r²SCAN+rVV10//rev-vdW-DF2 gives the surface reaction O3* → O2* + O* over Ru(10-15) at a Me-amd coverage of 2.4 per nm² (1.69 nm² cell, Me-amd: N,N'-dimethylacetamidinate) (remark: the same calculation in rev-vdW-DF2 missed its lab check on clean surfaces' barriers; no saddle, as the path falls straight to the products; a reactant or product has no intact minimum) an E_max of the proposed path vs. gas-phase reactant of -4.16 eV.
optB88-vdW//rev-vdW-DF2 predicts that the reaction Ni(CO)4* → Ni(CO)3* + CO* on Al/Ni-terminated NiAl(110) precovered with 2.1 CH3CH(CH2)CH3 per nm² (0.94 nm² cell) (remark: the same calculation in rev-vdW-DF2 missed its lab check on clean surfaces' barriers; no saddle, as the path falls straight to the products) has an E_max of the proposed path vs. gas-phase reactant of -1.48 eV.